Calculated properties

## tetragonal Nb1 Sn1 Ti2 [#123], neutral missing Sn atom (v_Sn), 32-atom cell, chemical potentials of the pure elements
PET-OMAD-S (machine-learned potential) results
formation energy: 3.59 eV

## tetragonal Co1 Ni4 Sc5 [#123]
DFT (PBEsol) results
density of states within about 0.2 eV of the Fermi level: 0.639 states/eV per atom
spin polarisation near the Fermi level: 3.75 %
shear modulus (Hill average): 55.41 GPa
Young's modulus (Hill average): 144.2 GPa
elastic constant C11: 198.2 GPa
elastic constant C12: 80.31 GPa

## monoclinic Ge1 La6 Se5 [#12], (010) face, 6.4 Å thick layer
HSE06 hybrid DFT results
density of states within about 0.2 eV of the Fermi level: 0.312 states/eV per atom

## tetragonal Au2 In1 Mg3 [#123]
DFT (PBEsol) results
volume: 19.0 Å³ per atom